DFT results

DFT (PBEsol) predicts that CrRbSe2 (space group R-3m) (++−− spin pattern) has a maximum site-projected spin moment of 2.876 Bohr magnetons and a total energy with respect to the solution started from parallel spins of 58.42 meV per Cr atom.